DFT results

When YCu$_{2}$Au$_{4}$ (I4/mmm) is calculated with r²SCAN, the average Y Bader charge is 1.89 e, the average Cu Bader charge is 0.29 e and the average Au Bader charge is -0.62 e.
We ran r²SCAN on Ni$_{3}$RhB$_{2}$ (C2/m) and found that its average Ni Bader charge is 0.12 e, its average Rh Bader charge is -0.20 e and its average B Bader charge is -0.07 e.
When Ba2SrCa3Te6 (C2/m) is calculated with r2SCAN+rVV10, the average Ba Bader charge is 1.39 e, the average Sr Bader charge is 1.49 e, the average Ca Bader charge is 1.49 e and the average Te Bader charge is -1.45 e.
When Y$_{4}$AlS$_{3}$ (Cmmm) is calculated with r²SCAN, the average Y Bader charge is 1.67 e, the average Al Bader charge is -1.80 e and the average S Bader charge is -1.63 e.
When BaMg$_{2}$Zn (R3m) is calculated with r²SCAN, the average Ba Bader charge is 1.11 e, the average Mg Bader charge is 0.84 e and the average Zn Bader charge is -2.80 e.
We ran r²SCAN on ordered Mg$_{0.75}$Zn$_{0.25}$O (P4/mmm) and found that its average Mg Bader charge is 1.75 e, its average Zn Bader charge is 1.31 e and its average O Bader charge is -1.64 e.
We ran r2SCAN+U on Sr$_{2}$CuPdO$_{5}$ (Cmc2$_{1}$) and found that its average Sr Bader charge is 1.60 e, its average Cu Bader charge is 1.08 e, its average Pd Bader charge is 1.34 e and its average O Bader charge is -1.12 e.
When SrInF$_{5}$ (C2/c) is calculated with r²SCAN, the average Sr Bader charge is 1.75 e, the average In Bader charge is 2.21 e and the average F Bader charge is -0.79 e.
When CaLa$_{3}$Al$_{2}$ (Pmc2$_{1}$) is calculated with r²SCAN, the average Ca Bader charge is 1.18 e, the average La Bader charge is 0.86 e and the average Al Bader charge is -1.88 e.
We ran r²SCAN on PtCu$_{3}$Zn$_{6}$ (P2$_{1}$/m) and found that its average Pt Bader charge is -0.89 e, its average Cu Bader charge is -0.14 e and its average Zn Bader charge is 0.22 e.
We ran r²SCAN on FrRb$_{5}$F$_{6}$ (C2/m) and found that its average Fr Bader charge is 0.91 e, its average Rb Bader charge is 0.88 e and its average F Bader charge is -0.89 e.
We ran r²SCAN on Bi$_{3}$TiNbO$_{9}$ (I4mm) and found that its average Bi Bader charge is 2.00 e, its average Ti Bader charge is 2.32 e, its average Nb Bader charge is 2.90 e and its average O Bader charge is -1.25 e.
When YZrGe (P4/nmm) is calculated with r²SCAN, the average Y Bader charge is 1.59 e, the average Zr Bader charge is 0.56 e and the average Ge Bader charge is -2.15 e.
When La$_{2}$Y$_{3}$Rh$_{2}$ (C2/m) is calculated with r²SCAN, the average La Bader charge is 0.72 e, the average Y Bader charge is 1.09 e and the average Rh Bader charge is -2.35 e.
We ran r²SCAN on LaRhAl (Pnma) and found that its average La Bader charge is 1.26 e, its average Rh Bader charge is -2.24 e and its average Al Bader charge is 0.98 e.
We ran r2SCAN+rVV10 on CuInZrTeSe2 (Cmcm) and found that its average Cu Bader charge is 0.21 e, its average In Bader charge is 0.67 e, its average Zr Bader charge is 1.91 e, its average Te Bader charge is -0.77 e and its average Se Bader charge is -1.01 e.
We ran r2SCAN+U on Tl$_{2}$U$_{3}$MoO$_{12}$ (C2/m) and found that its average Tl Bader charge is 0.84 e, its average U Bader charge is 3.06 e, its average Mo Bader charge is 2.47 e and its average O Bader charge is -1.11 e.
We ran r²SCAN on Ta$_{2}$Ni$_{3}$Si Laves phase and found that its average Ta Bader charge is 1.02 e, its average Ni Bader charge is -0.60 e and its average Si Bader charge is -0.25 e.
We ran r²SCAN on Ba$_{6}$Ir$_{2}$Au (P$\bar{3}$1m) and found that its average Ba Bader charge is 0.92 e, its average Ir Bader charge is -1.98 e and its average Au Bader charge is -1.46 e.
When BaSrSb$_{3}$ (Pnna) is calculated with r2SCAN+rVV10, the average Ba Bader charge is 1.26 e, the average Sr Bader charge is 1.40 e and the average Sb Bader charge is -0.89 e.
We ran r²SCAN on Ca$_{2}$MgAuN (P4/mmm) and found that its average Ca Bader charge is 1.38 e, its average Mg Bader charge is 1.52 e, its average Au Bader charge is -2.05 e and its average N Bader charge is -2.23 e.
When Ni$_{2}$TiGa (P6$_{3}$/mmc) is calculated with r²SCAN, the average Ni Bader charge is -0.70 e, the average Ti Bader charge is 1.39 e and the average Ga Bader charge is 0.01 e.
We ran r²SCAN on Ca$_{2}$Ag$_{3}$GaGe$_{4}$ (P$\bar{4}$m2) and found that its average Ca Bader charge is 1.44 e, its average Ag Bader charge is -0.45 e, its average Ga Bader charge is 0.20 e and its average Ge Bader charge is -0.43 e.
When Cs$_{3}$Re$_{3}$S$_{4}$I$_{4}$ (Fm$\bar{3}$m) is calculated with r2SCAN+rVV10, the average Cs Bader charge is 0.84 e, the average Re Bader charge is 0.93 e, the average S Bader charge is -0.75 e and the average I Bader charge is -0.58 e.
When PdIn (Cmcm) is calculated with r²SCAN, the average Pd Bader charge is -0.61 e and the average In Bader charge is 0.61 e.
We ran r²SCAN on Ca2Ni2P (C2/c) and found that its average Ca Bader charge is 1.30 e, its average Ni Bader charge is -0.72 e and its average P Bader charge is -1.15 e.
When AlH$_{2}$P$_{3}$O$_{10}$·2H$_{2}$O (P2/c) is calculated with r2SCAN+rVV10, the average Al Bader charge is 2.63 e, the average H Bader charge is 0.65 e, the average P Bader charge is 3.90 e and the average O Bader charge is -1.52 e.
We ran r²SCAN on LiEuPS$_{4}$ (I4$_{1}$/acd) and found that its average Li Bader charge is 0.88 e, its average Eu Bader charge is 1.56 e, its average P Bader charge is 1.51 e and its average S Bader charge is -0.99 e.
We ran r²SCAN on CoIr6Ga5 (Immm) and found that its average Co Bader charge is 0.57 e, its average Ir Bader charge is -0.85 e and its average Ga Bader charge is 0.90 e.
We ran r2SCAN+rVV10 on Sr$_{3}$Rh$_{2}$Sb$_{4}$ (C2/m) and found that its average Sr Bader charge is 1.37 e, its average Rh Bader charge is -0.74 e and its average Sb Bader charge is -0.65 e.
We ran r²SCAN on Tl$_{3}$B$_{3}$Se$_{10}$ (P$\bar{1}$) and found that its average Tl Bader charge is 0.61 e, its average B Bader charge is 0.85 e and its average Se Bader charge is -0.44 e.
We ran r²SCAN on RhPd$_{3}$Si$_{2}$ (Pmc2$_{1}$) and found that its average Rh Bader charge is -0.37 e, its average Pd Bader charge is -0.47 e and its average Si Bader charge is 0.89 e.